HSE06 + SOC gives the CdTe0.5Se0.5–Mg0.5Zn0.5Te heterointerface, (001) orientation, at the in-plane lattice constant of CdTe0.5Se0.5 a conduction band step from the first layer to the second layer of 1.162 eV, a valence band step from the second layer to the first layer of 0.000 eV, a theoretical bandgap of the first layer of 1.194 eV and a theoretical bandgap of the second layer of 2.357 eV.